Simulation summary

With r²SCAN+D3(BJ)-ATM, we obtain for Mg2Zn2SeS3 (C2, monoclinic) (remark: doubtful: it includes the strain energy of another functional's geometry) an energy relative to the composition-weighted average of MgZnSe2 and MgZnS2 in their I-42d forms of 4.417 meV per atom.